CrFe2Al [P4/mmm, #123], (110) surface, 5.9 Å slab; PBEsol (remark: doubtful); DOS near EF (about ±0.2 eV): 1.030 states/eV per atom; spin polarization P close to the Fermi level: -49.74 %; max. atomic spin moment ms: 1.014 Bohr magnetons
V5S8 [C2/m], Li substituting for V (site 1 of 3), 1 in 10; PBEsol; substitution energy E_sub: 0.57 eV
ZrSnSe4 [Pmn2_1, #31]; r2SCAN+D3(BJ); DOS near EF (about ±0.4 eV): 0.227 states/eV per atom
HfPd6Al [P4/mmm, #123], neutral palladium monovacancy (V_Pd) (next to 2 Al, 2 Hf and 8 Pd), 32-atom supercell; r2SCAN+SOC; DOS near EF (about ±0.4 eV): 0.345 states/eV per atom
Nb2CN [P3m1, #156]; rVV10; DOS near EF (about ±0.4 eV): 0.400 states/eV per atom
Co3PtNi3 [P6_3/m, #176]; PBEsol+DMFT; largest persistent d-electron local moment in the paramagnet: 1.078 Bohr magnetons; maximum instantaneous local moment of a d shell: 1.714 Bohr magnetons; quasiparticle mass enhancement: 2.480
cubic TiS2 [Fd-3m], Si substituting for Ti, 1 in 16; r2SCAN+SOC (remark: doubtful: it includes the strain energy of another functional's geometry); substitution energy E_sub: 3.13 eV
TiFe3C [Pm-3m, #221], substitutional niobium impurity at the titanium site (Nb_Ti), 1 in every 8 substituted; r2SCAN; substitution energy E_sub: 0.76 eV
BaSrAgBi [F-43m, #216]; LDA (remark: doubtful: it includes the strain energy of another functional's geometry); enthalpy of formation: -0.62 eV per atom
Pd2P [Fm-3m, #225], (111) surface, 16.3 Å slab; PBEsol; work function Φ: 4.41 eV
Cd7SSe2Te4 [Cm], Mn substituting for Cd (site 4 of 7), 1 in 14; r2SCAN; substitution energy E_sub: -0.30 eV
ScAgGa [P-6m2, #187], substitutional palladium impurity at the silver site (Pd_Ag), 16.7% Pd-doped; r2SCAN+SOC; DOS near EF (about ±0.4 eV): 0.565 states/eV per atom
BaZnIn3 [I4mm], neutral B interstitial, 25-atom cell; MS0; DOS near EF (about ±0.4 eV): 0.324 states/eV per atom
ordered HgSe0.125Te0.875 [P-42m, #111]; HSE06 (remark: doubtful: it includes the strain energy of another functional's geometry); enthalpy of formation: -0.27 eV per atom
LiNbO3-type magnesium titanate [R3c, #161], substitutional tantalum impurity at the titanium site (Ta_Ti), 1 in every 8 substituted; HSE06 (remark: doubtful: it includes the strain energy of another functional's geometry); substitution energy E_sub: 2.08 eV
NbRhAl2 [P4/mmm, #123], (110) surface, 6.2 Å slab; r2SCAN; DOS near EF (about ±0.2 eV): 0.760 states/eV per atom
tantalum hemicarbide [Pnma, #62]; HSE06; compression modulus: 282 GPa
Fe3CoNi, (11-20) film, about 7 Å thick, with Ru for the outermost Fe; r2SCAN (remark: doubtful); work function Φ: 4.30 eV
Au3CuIn [P2_1/c, #14], (001) surface, 8.3 Å slab; LDA; work function Φ: 4.81 eV
La2Ir3Ga [R-3m, #166], substitutional nickel impurity at the iridium site (Ni_Ir), 1 in every 12 substituted; BEEF-vdW (remark: doubtful: it includes the strain energy of another functional's geometry); substitution energy E_sub: 0.56 eV
nickel metasilicate [C2/c, #15], (001) surface, 4.9 Å slab; r2SCAN+rVV10; max. atomic spin moment ms: 1.682 Bohr magnetons
LiCd2GaSe4 [I-42m, #121]; HSE06; computed bandgap energy: 2.39 eV
LiCd2ScTe4 [Fmm2, #42]; PBEsol; cell volume per atom: 33.3 Å³ per atom
Sr2Mg2SiGe [P4mm, #99], substitutional zinc impurity at the magnesium site (Zn_Mg), 1 in every 8 substituted; MACE-MPA-0 (machine-learned potential); substitution energy E_sub: 0.26 eV